We ran r2SCAN on L12 TiPd3 and found that its density is 10.33 g/cm^3, its formation energy ΔE_cp relative to the most competing phases is 9 meV atom⁻¹, its cohesive energy E_c is 4.90 eV atom⁻¹ and its DOS at E_F is 0.30 per eV per atom.
We ran r2SCAN on Ti8CN7 (No. 225) and found that its magnetic moment is 0.00 μB per atom.
We ran HSE06 on Ba2Pb (C2/m) and found that its volume per atom is 43.8 Å^3/atom.
We ran r2SCAN+U on Zr2W2O7 (No. 227) (temperature: 300) (remark: without scattering by spins) and found that its lattice thermal conductivity along the most conductive direction at 300 K (BTE, r2SCAN+U) is 5.32 W/mK, its average κ_L at 300 K without isotope scattering (r2SCAN+U, phonon BTE) is 5.36 W/mK, its lattice thermal conductivity along the a axis at 300 K from the Boltzmann transport equation with r2SCAN+U is 5.32 W/mK, its r2SCAN+U phonon thermal conductivity in the b direction at 300 K from the Boltzmann transport equation is 5.32 W/mK and its phonon thermal conductivity in the c direction at 300 K from the BTE with r2SCAN+U force constants is 5.32 W/mK.